DFT results

crystal & symmetry & functional & result \\
\hline
Pb6STe4Se & Cm & MACE-MPA-0 (machine-learned potential) & maximum phonon frequency at Γ (simulation cell) 182.4 cm⁻¹; ΔH_mix relative to Pb₆STe₅ (C2/m) and Pb₆SSe₅ (C2/m) 2.222 meV atom⁻¹ \\
monoclinic intermetallic Eu₂Ca₄Sn₅Pb₃ & #5 & MACE-MPA-0 (machine-learned potential) & maximum phonon frequency at Γ (simulation cell) 162.0 cm⁻¹; ΔH_mix relative to EuCa₂Sn₄ (Immm) and EuCa₂Pb₄ (Immm) 5.227 meV atom⁻¹ \\
monoclinic ScGaAlInN₄ & #6 & DFT-r2SCAN & maximum phonon frequency at Γ (simulation cell) 702.0 cm⁻¹; ΔH_mix relative to ScGaAl₂N₄ (Pm) and ScGaIn₂N₄ (Pm) 51.27 meV atom⁻¹ \\
cubic ordered Mg₀.₇₅Hg₀.₂₅Se & #215 & WC & maximum phonon frequency at Γ (simulation cell) 310.0 cm⁻¹; Poisson's ratio (Voigt–Reuss–Hill average) 0.381; isotropic aggregate V_P 3.854 km/s; shear sound speed (polycrystalline) 1.689 km/s; Debye temperature (elastic) 188.7 K \\
rhombohedral intermetallic Al₉NiPt₅ & #146 & EAM (force field) & maximum phonon frequency at Γ (simulation cell) 346.7 cm⁻¹; ΔH_mix relative to Al₃Ni₂ (P3̄m1) and Al₃Pt₂ (P3̄m1) -3.654 meV atom⁻¹ \\
trigonal Cs₂SnF₆ (cesium hexafluorostannate) & #164 & DFT-PBEsol & maximum phonon frequency at Γ (simulation cell) 534.2 cm⁻¹ \\
trigonal Rb₂KTaNb₂O₉ & #156 & DFT-HSE06 & maximum phonon frequency at Γ (simulation cell) 894.2 cm⁻¹; ΔH_mix relative to Rb₂KNb₃O₉ (P3m1) and Rb₂KTa₃O₉ (P3m1) 3.528 meV atom⁻¹ \\
Y3In3SeS5 & Cm & PET-OMat-S (machine-learned potential) & maximum phonon frequency at Γ (simulation cell) 254.2 cm⁻¹; Poisson's ratio (Voigt–Reuss–Hill average) 0.212; isotropic aggregate V_P 2.902 km/s; shear sound speed (polycrystalline) 1.754 km/s; Debye temperature (elastic) 192.0 K \\